Computed values

constrained RPA (on PBEsol's bands without spin) predicts that perovskite potassium copper fluoride (I4/mcm) has a partially screened Coulomb interaction U of the frontier d bands (cRPA) of 8.1 eV, a Hund's exchange J_H of the frontier d bands from constrained RPA of 0.61 eV, a U_cRPA/W for the frontier d states of 3.17 and an energy needed to transfer an electron from one ion to another, normalized by its orbitals' broadening from hopping of 3.46.
constrained RPA (on PBEsol's bands without spin) gives Cu2BeO3 (I-4m2) a partially screened Coulomb interaction U of the frontier d bands (cRPA) of 2.8 eV, a U_cRPA/W for the frontier d states of 1.92 and an energy needed to transfer an electron from one ion to another, normalized by its orbitals' broadening from hopping of 1.70.
constrained RPA (on PBEsol's bands without spin) gives K2MnCl6 (Fm-3m) a partially screened Coulomb interaction U of the frontier d bands (cRPA) of 3.4 eV, a Hund's exchange J_H of the frontier d bands from constrained RPA of 0.39 eV, a U_cRPA/W for the frontier d states of 9.13 and an energy needed to transfer an electron from one ion to another, normalized by its orbitals' broadening from hopping of 11.51.
constrained RPA (on PBEsol's bands without spin) predicts that FeZrCl6 (P-31c) has a partially screened Coulomb interaction U of the frontier d bands (cRPA) of 3.7 eV, a Hund's exchange J_H of the frontier d bands from constrained RPA of 0.47 eV and a U_cRPA/W for the frontier d states of 4.16.
constrained RPA (on PBEsol's bands without spin) predicts that CuCd(OH)4 (P2_1) has a partially screened Coulomb interaction U of the frontier d bands (cRPA) of 2.9 eV, a U_cRPA/W for the frontier d states of 4.56 and an energy needed to transfer an electron from one ion to another, normalized by its orbitals' broadening from hopping of 5.43.
constrained RPA (on r²SCAN's bands without spin) gives ZnMnF6 (R-3) (bands: r2scan) a partially screened Coulomb interaction U of the frontier d bands (cRPA) of 5.1 eV, a Hund's exchange J_H of the frontier d bands from constrained RPA of 0.47 eV, a U_cRPA/W for the frontier d states of 15.42 and an energy needed to transfer an electron from one ion to another, normalized by its orbitals' broadening from hopping of 22.49.
constrained RPA (on PBEsol's bands without spin) predicts that Ni-diopside (CaNiSi2O6) has a partially screened Coulomb interaction U of the frontier d bands (cRPA) of 4.1 eV, a Hund's exchange J_H of the frontier d bands from constrained RPA of 0.57 eV, a U_cRPA/W for the frontier d states of 8.20 and an energy needed to transfer an electron from one ion to another, normalized by its orbitals' broadening from hopping of 9.30.
constrained RPA (on PBEsol's bands without spin) predicts that Li2CuF4 (P2_1/c) has a partially screened Coulomb interaction U of the frontier d bands (cRPA) of 2.3 eV, a U_cRPA/W for the frontier d states of 5.95 and an energy needed to transfer an electron from one ion to another, normalized by its orbitals' broadening from hopping of 6.96.
constrained RPA (on PBEsol's bands without spin) predicts that KVOF3 (Amm2) has a partially screened Coulomb interaction U of the frontier d bands (cRPA) of 5.7 eV, a U_cRPA/W for the frontier d states of 4.27 and an energy needed to transfer an electron from one ion to another, normalized by its orbitals' broadening from hopping of 4.33.
constrained RPA (on PBEsol's bands without spin) predicts that Li5Al3V2O10 (C2/m) has a partially screened Coulomb interaction U of the frontier d bands (cRPA) of 4.3 eV, a Hund's exchange J_H of the frontier d bands from constrained RPA of 0.44 eV, a U_cRPA/W for the frontier d states of 3.95 and an energy needed to transfer an electron from one ion to another, normalized by its orbitals' broadening from hopping of 2.34.
constrained RPA (on r²SCAN's bands without spin) predicts that NaTl2MoF6 (Fm-3m) (bands: r2scan) has a partially screened Coulomb interaction U of the frontier d bands (cRPA) of 4.9 eV, a Hund's exchange J_H of the frontier d bands from constrained RPA of 0.37 eV, a U_cRPA/W for the frontier d states of 33.74 and an energy needed to transfer an electron from one ion to another, normalized by its orbitals' broadening from hopping of 39.81.
constrained RPA (on PBEsol's bands without spin) gives Li4CrF7 (F-43m) a partially screened Coulomb interaction U of the frontier d bands (cRPA) of 7.3 eV, a Hund's exchange J_H of the frontier d bands from constrained RPA of 0.52 eV, a U_cRPA/W for the frontier d states of 67.36 and an energy needed to transfer an electron from one ion to another, normalized by its orbitals' broadening from hopping of 73.90.
constrained RPA (on PBEsol's bands without spin) gives triclinic CuWO4 (P-1) a partially screened Coulomb interaction U of the frontier d bands (cRPA) of 2.2 eV, a Hund's exchange J_H of the frontier d bands from constrained RPA of 0.27 eV, a U_cRPA/W for the frontier d states of 1.49 and an energy needed to transfer an electron from one ion to another, normalized by its orbitals' broadening from hopping of 2.61.
constrained RPA (on r²SCAN's bands without spin) gives AgSeO3 (Pnma) (bands: r2scan) a partially screened Coulomb interaction U of the frontier d bands (cRPA) of 1.4 eV, a U_cRPA/W for the frontier d states of 2.53 and an energy needed to transfer an electron from one ion to another, normalized by its orbitals' broadening from hopping of 4.08.
constrained RPA (on PBEsol's bands without spin) predicts that FeF2 (iron(II) fluoride) (P-3m1) has a partially screened Coulomb interaction U of the frontier d bands (cRPA) of 6.7 eV, a Hund's exchange J_H of the frontier d bands from constrained RPA of 0.61 eV, a U_cRPA/W for the frontier d states of 4.30 and an energy needed to transfer an electron from one ion to another, normalized by its orbitals' broadening from hopping of 11.72.
constrained RPA (on PBEsol's bands without spin) predicts that Li2AgF4 (P21/c) has a partially screened Coulomb interaction U of the frontier d bands (cRPA) of 2.5 eV, a U_cRPA/W for the frontier d states of 1.48 and an energy needed to transfer an electron from one ion to another, normalized by its orbitals' broadening from hopping of 1.42.